Computed values

a-Ta2O5 slab with 4.7 surface OH per nm², H2O adsorbed on a full inhibitor layer of aniline (bound by aniline + OH* → C6H6N* + H2O; 3.9 per nm²), supercell area of 1.27 nm²; r²SCAN+rVV10 (remark: one patch of a glass that a learned potential made; the slab has a lower form); nearest-neighbour distance from the molecule's O to surface Ta 2.21 Å; net Bader charge of the adsorbed molecule 0.04 e